First-principles data

Compound  Space group  Case  Functional  Remark  Result
monoclinic HfO2  P21/c  F on O's site next to Si on Hf's site, charge +1, on the O site with 3 Hf at 2.04 to 2.14 Å, atom: F with 2 Hf at 2.12 to 2.22 Å, 3 O at 2.54 to 2.75 Å and 1 Si at 2.57 Å, part of the defect  r2SCAN  -  ground-state Bader charge of F -0.79 e
OH-terminated amorphous Al2O3 (7.2 OH nm⁻²)  -  F atom (bonded to Al of the surface) of reacted MoF6 (split into F5MoO (with O from the slab, with no bond to the surface) and F (on Al)), surface coverage 0.90 nm⁻²  r2SCAN on r2SCAN+rVV10 geometries  one small patch, and a learned potential made the glass; the surface is metastable, as it has a lower form; includes a rearrangement of the slab; other products may be lower  Bader charge on F in the ground state -0.86 e; atoms-in-molecules (AIM) charge on F with the core vacancy present and its charge counted 0.00 e; Bader electron gain ΔN of the adsorbate in response to core ionization (overestimates the transferred charge) 0.12
dehydrated a-SiO2 surface carrying free OH groups (1.4 per nm²) alongside strained, exposed Si atoms  -  F atom (in ClF; bonded to Cl) of reacted ClF3 (split into ClFO (with O from the slab, with no bond to the surface) and 2 × F (on Si)), surface coverage 0.69 nm⁻²  r2SCAN on r2SCAN+rVV10 geometries  one small patch, and a learned potential made the glass; the surface is metastable, as it has a lower form; other products may be lower  Bader charge on F in the ground state -0.42 e